According to transition-state theory on optB88-vdW//r2SCAN+rVV10, MoOCl4 adsorbed on a full inhibitor layer of 3-hexyne (bound by hexyne → C6H9* + ½ H2; 3.3 per nm²) on bare Mo(110) (1.54 nm² cell, gas at 10 Pa) (remark: not checked against measurements; the adsorbed precursor is ionized, so this holds only at about one per cell; with estimated vibrations) has a log10 of the fractional coverage of physisorbed or chemisorbed intact molecules in equilibrium with the gas at 400 °C, not counting reactions of -0.3.

At the transition-state theory on optB88-vdW//r2SCAN+rVV10 level, H2 adsorbed on a full inhibitor layer of isopropanol (bound by iPrOH + OH* → C3H7O* + H2O; 3.6 per nm²) on amorphous Al2O3 with 7.2×10¹⁴ OH/cm² (1.11 nm² cell, gas at 10 Pa) (remark: r2SCAN+rVV10 missed its lab check on layers' densities and losses; one patch of a glass that a learned potential made; the slab has a lower form) shows a log10 of the fractional coverage of physisorbed or chemisorbed intact molecules in equilibrium with the gas at 250 °C, not counting reactions of -8.5.